| formula | case | functional | result |
|---|---|---|---|
| zinc blende ZnO with Na on 4.17% of the cation sites and Ga on 4.17% of the cation sites | stress-free, one quasi-random Zn44Na2Ga2O48 cell | r²SCAN+rVV10 | mean Bader charge of Zn 1.28 e; mean Bader charge of Ga 1.90 e; mean Bader charge of Na 0.85 e; mean Bader charge of O -1.29 e |
| wurtzite ZnO with Co on 8.33% of the cation sites | stress-free, one quasi-random Zn44Co4O48 cell | r²SCAN+rVV10 | mean Bader charge of Zn 1.29 e; mean Bader charge of Co 1.28 e; mean Bader charge of O -1.29 e |